Simulation summary

W(110) bearing 8.0 terrace F per nm², etch step *WF4 + *F → WF5(g) (the W is an adatom, and takes F from the terrace), 1.13 nm² cell | r2SCAN+rVV10 | W-F separation at the saddle point (bond formed in the reaction): 2.12 Å | r(W-F) at the TS, bond broken: 3.37 Å | lower bound on ν‡, the imaginary frequency at the saddle point: 84 cm⁻¹